DFT results

## Sc5Ru4Pt (P4/mmm), (101) surface, 9.4 Å film
HSE06 hybrid DFT results
density of states within about 0.2 eV of the Fermi energy: 0.574 states/eV per atom

## TiPt4, (001)-cut slab, film thickness ~14 Å, plane indexed on the ordered lattice, Au replacing the outermost Pt atoms
OFR2 results
density of states within about 0.2 eV of the Fermi energy: 0.788 states/eV per atom

## TiRh2(001) slab (No. 62), film thickness 15.6 Å
DFT-LDA results
density of states within about 0.2 eV of the Fermi energy: 0.687 states/eV per atom

## scandium monogermanide(001) slab (No. 62), film thickness 10.8 Å
r2SCAN+SOC results
density of states within about 0.2 eV of the Fermi energy: 0.672 states/eV per atom

## Hf2S (P-3m1), (11-20) surface, 6.8 Å film
r2SCAN+SOC results
density of states within about 0.2 eV of the Fermi energy: 0.602 states/eV per atom

## CoNi3Cu2 (No. 99)
DFT (PBEsol) results
density of states within about 0.2 eV of the Fermi energy: 1.158 states/eV per atom
spin polarization ratio near the Fermi energy: -65.08 %
VRH shear modulus G: 89.51 GPa
isotropic Young's modulus in the Voigt–Reuss–Hill (VRH) scheme: 234.8 GPa
elastic modulus C11: 360.4 GPa
elastic modulus C12: 91.26 GPa

## Zr4NbGa3 (I4/mcm), (101) surface, 11.7 Å film
r2SCAN+SOC results
density of states within about 0.2 eV of the Fermi energy: 0.999 states/eV per atom

## MgTiCuIn(110) slab (No. 99), film thickness 8.5 Å
r2SCAN meta-GGA results
density of states within about 0.2 eV of the Fermi energy: 0.920 states/eV per atom

## L12 TiPd3(311) slab (No. 221), film thickness 4.7 Å
DFT-LDA results
density of states within about 0.2 eV of the Fermi energy: 0.601 states/eV per atom

## Mg3Au2In (Pmc21), (110) surface, 11.9 Å film
TM results
remark: doubtful
density of states within about 0.2 eV of the Fermi energy: 0.357 states/eV per atom

## Ti5In4Ga (P4/mmm)
r2SCAN meta-GGA results
density of states within about 0.2 eV of the Fermi energy: 0.697 states/eV per atom

## La5AgIn4 (No. 123)
BEEF-vdW results
density of states within about 0.2 eV of the Fermi energy: 0.911 states/eV per atom

## V4Mo4Cr (No. 139)
r2SCAN meta-GGA results
density of states within about 0.2 eV of the Fermi energy: 0.724 states/eV per atom

## RuSn2(100) slab (No. 140), film thickness 6.4 Å
HSE06 hybrid DFT results
density of states within about 0.2 eV of the Fermi energy: 0.197 states/eV per atom

## SrIrCuZn (R3m), (11-20) surface, 6.4 Å film
DFT (PBEsol) results
density of states within about 0.2 eV of the Fermi energy: 0.534 states/eV per atom

## MnFe2Ni3(110) slab (No. 38), film thickness 6.1 Å
BLYP results
density of states within about 0.2 eV of the Fermi energy: 1.051 states/eV per atom
spin polarization ratio near the Fermi energy: -46.13 %
highest spin moment of any atom: 3.642 μ_B

## TiPt8(100) slab (No. 139), film thickness 16.6 Å
DFT (PBEsol) results
density of states within about 0.2 eV of the Fermi energy: 1.040 states/eV per atom

## Ti2VO6(100) slab (No. 58), film thickness 9.3 Å
DFT (PBEsol) results
density of states within about 0.2 eV of the Fermi energy: 0.431 states/eV per atom
spin polarization ratio near the Fermi energy: 80.59 %
highest spin moment of any atom: 0.950 μ_B

## CaNi4Si2(101) slab (No. 140), film thickness 5.1 Å
MGGAC results
remark: doubtful: the cells may differ in a second way, such as a distortion that only some of them made, so their differences needn't come from the stated change
density of states within about 0.2 eV of the Fermi energy: 0.589 states/eV per atom

## MgYAu2 (P4/mmm), (110) surface, 7.2 Å film
DFT (PBEsol) results
density of states within about 0.2 eV of the Fermi energy: 0.579 states/eV per atom

## NbW (Cmmm)
DFT (PBEsol) results
density of states within about 0.2 eV of the Fermi energy: 0.616 states/eV per atom
mean magnitude of the group velocity on the Fermi surface: 7.589 10⁵ m/s

## Ba4Au3 (No. 166)
r2SCAN meta-GGA results
density of states within about 0.2 eV of the Fermi energy: 0.774 states/eV per atom

## thorium monoselenide, (110)-cut slab, slab thickness of about 10 Å
HSE06 hybrid DFT results
density of states within about 0.2 eV of the Fermi energy: 0.809 states/eV per atom

## Sc5AsSe4(100) slab (No. 71), film thickness 7.6 Å
DFT (PBEsol) results
density of states within about 0.2 eV of the Fermi energy: 0.640 states/eV per atom

## TaNb2Mo5 (I4/mmm), (100) surface, 9.0 Å film
DFT (PBEsol) results
density of states within about 0.2 eV of the Fermi energy: 0.784 states/eV per atom

## CaPd4In2, (100)-cut slab, film thickness ~8 Å, plane indexed on the ordered lattice, Ga replacing the outermost In atoms
HSE06 hybrid DFT results
remark: doubtful
density of states within about 0.2 eV of the Fermi energy: 0.379 states/eV per atom

## Cr3Si4(110) slab (No. 139), film thickness 4.3 Å
r2SCAN meta-GGA results
density of states within about 0.2 eV of the Fermi energy: 0.430 states/eV per atom
spin polarization ratio near the Fermi energy: -13.01 %
highest spin moment of any atom: 1.813 μ_B

## Au5Ag2Cu (No. 139)
r2SCAN meta-GGA results
remark: doubtful
density of states within about 0.2 eV of the Fermi energy: 0.231 states/eV per atom

## InSn2, (001)-cut slab, approx. thickness 7 Å, Pb instead of the outermost Sn
r2SCAN meta-GGA results
remark: doubtful
density of states within about 0.2 eV of the Fermi energy: 0.536 states/eV per atom

## Mg6PtAg2(10-11) slab (No. 164), film thickness 3.7 Å
mBEEF results
remark: doubtful
density of states within about 0.2 eV of the Fermi energy: 0.485 states/eV per atom

## Hf4TiC5 (I4/m)
SG4 results
density of states within about 0.2 eV of the Fermi energy: 0.140 states/eV per atom

## Mg2Zr2Zn (No. 139)
r2SCAN+D3(BJ) results
density of states within about 0.2 eV of the Fermi energy: 0.630 states/eV per atom